DFT results

AlI2 adsorbed on Al-terminated γ-TiAl(110) | rev-vdW-DF2 | shortest bond from adsorbate Al to surface Ti 2.58 Å | shortest bond from adsorbate Al to surface Al 2.85 Å | shortest bond from adsorbate I to surface Al 2.96 Å | Al-I bond length within the adsorbate 2.67 Å